## bare Ti(0001), reaction WCl5 → WCl4* + Cl* (dissociative adsorption), 1.19 nm² cell
rev-vdW-DF2//r2SCAN+rVV10 results
remark: not checked against measurements; its electronic state is in doubt; may bind too weakly, as it quenches the slab's magnetism in r2SCAN+rVV10; r2SCAN+rVV10's magnetism here may be an artefact
binding energy before reaction (negative if bound): -8.14 eV

## amorphous InGaZnO4 with 6.9 OH per nm², band of the scissor of CH2 bonded to C and N (mixed with the antisymmetric deformation of CH3 bonded to C; 2 modes per cell) at the reacting site before the step O-H* + O-SiH2(NEt2)* → (O)2SiH2* + HNEt2 (earlier: SiH2(NEt2)2 binds at O-H and loses NEt2 as HNEt2), 1.2 nm² cell
r2SCAN+rVV10 results
remark: such values missed their lab check in r2SCAN+rVV10; one small patch, and a learned potential made the glass
intensity-weighted band centre (harmonic): 1492 cm^-1
harmonic band position after H → D exchange: 1084 cm^-1

## shorted FeCAP made of (001)-oriented Pca21 Hf0.5Zr0.5O2 and (111)-oriented, titanium-terminated TiN electrodes, 8 cation planes, ordered alloy model, TiN in the rock-salt structure strained to fit the film, abrupt interfaces with a single polar domain, P counted from cubic fluorite, top-interface first electrode plane with its metal swapped for Pt, polarized away from the top interface
LDA on r2SCAN+rVV10 geometries results
remark: the same calculation in HSE06 missed its lab check; an electrode reconstructed; the film became distorted at an interface
conduction-band offset from the electrode Fermi level (P away from the interface): 2.27 eV
electron barrier height for polarization directed toward the interface: 0.41 eV
hole Schottky barrier height with polarization pointing away from the interface: 1.69 eV
depth of the valence-band maximum below the electrode Fermi level (P toward the interface): 3.55 eV

## tin-doped ZrO2 in the polar Pca2_1 phase, Sn on 6.25% of cation sites, (111) thin film, in-plane biaxial strain 0%, one Zr30Sn2O64 quasirandom supercell, homogeneous ferroelectric switching with the path passing through the tetragonal polymorph
HSE06 on r2SCAN+rVV10 geometries results
calculated bandgap energy (at the transition state): 5.53 eV

## reaction 3 Hf(N(CH3)2)4(g) + 4 NH3(g) → Hf3N4(s) + 12 CH3NCH2(g) + 12 H2(g)
RPBE//rev-vdW-DF2 results
remark: this method missed its lab check, putting depositions too far uphill
E_elec(products) − E_elec(reactants): 11.34 eV
ΔG_rxn (200 °C, each gas at 1 bar): -2.35 eV
ΔG_rxn (300 °C, each gas at 1 bar): -4.54 eV
ΔG_rxn (400 °C, each gas at 1 bar): -6.75 eV

## ordered Hf0.5Zr0.5O2 (space group Pc), hafnium-site gold, overall spin moment 1 μB when the defect charge is -4, 0 μB when it is -5, metastable arrangement when it is -4
HSE06 + one-dimensional multiphonon theory results
remark: one charge is never the lowest (negative U); it has rearranged away from the named sites; an unsure charge correction; the repulsion is overstated; such values missed their lab check badly, and real capture can be far faster
direct non-radiative multiphonon capture cross-section for electrons at room temperature, defect initially in charge state -4: 1.3e-23 cm²
direct non-radiative multiphonon capture cross-section for electrons at 450 K, defect initially in charge state -4: 2.5e-22 cm²
direct multiphonon electron capture coefficient at room temperature for the defect in charge state -4: 1.1e-16 cm³/s
thermal activation energy of σn near 300 K, electron capture at q = -4: 0.20 eV

## monoclinic As2Se3 (space group P2_1/c), selenium-site bismuth, 4e Wyckoff site, 2 As neighbours, mean distance 2.45 Å
r2SCAN+rVV10 results
number of unpaired electrons in the +3 charge state: 0.0
number of unpaired electrons in the +2 charge state: 1
number of unpaired electrons in the +1 charge state: 0.0
number of unpaired electrons in the 0 charge state: 1
number of unpaired electrons in the -1 charge state: 0.0
local magnetic moment on the Bi atom in charge state +2, within its PAW sphere: 0.12 μ_B

## In-Ga-O in the amorphous phase (In:Ga at. ratio 3:1), In atom (bonded to 4 O at 2.04 to 2.14 Å), defect-free, melt-quenched sample 6
r2SCAN meta-GGA results
remark: such values missed their lab check, which had only other elements; a learned potential made the glass
¹¹⁵In quadrupolar coupling constant C_Q: 345 MHz
electric field gradient asymmetry parameter: 0.34

## interstitial O2 molecule in amorphous In-Ga-Zn oxide (In:Ga:Zn = 1:3:2), next to a void, where at charge 0 it settles as triplet-state O2, both O atoms lacking metal bonds, Fermi level at the bottom of the conduction band, O2 gas as the reference state
DD-PBE0 results
remark: a learned potential made the glass; not checked against measurements, and a related check on crystals missed; without dispersion; one site in one model
E_f (q = -1): -0.45 eV

## LaCl3 in its bulk form (space group P63/m), etch reaction LaCl3(s) + en(g) → LaCl3(en)(g) (en = ethylenediamine)
ωB97M-V//r2SCAN+rVV10 results
remark: only r2SCAN+rVV10 has a lab check's verdict
overall reaction energy, normalised to the number of atoms removed: 1.60 eV

## monoclinic HfO2, pair made of a nitrogen interstitial and hafnium-site titanium, overall spin moment 0 μB when the defect charge is +1, 1 μB when it is 0, metastable arrangement when it is +1
HISS results
remark: a lower electronic state was found; one charge is never the lowest (negative U); such values missed their lab check
relaxation energy in charge state +1, from the equilibrium geometry of charge state 0: 1.42 eV
Huang–Rhys factor for lattice relaxation after the charge-state change 0 → +1, evaluated in charge state +1: 33
ħΩ (charge +1, +1/0 configuration coordinate): 39 meV
relaxation energy in charge state 0, from the equilibrium geometry of charge state +1: 1.40 eV
Huang–Rhys factor for lattice relaxation after the charge-state change +1 → 0, evaluated in charge state 0: 34
ħΩ (charge 0, +1/0 configuration coordinate): 36 meV

## Pt at the Σ13 (431)[-111] symmetric tilt grain boundary in bcc Mo, area per solute atom of 1.01 nm²
r2SCAN meta-GGA results
remark: this method missed its lab check
minimum segregation energy over all sites, relative to a substitutional site in bulk Mo (negative if bound): -1.05 eV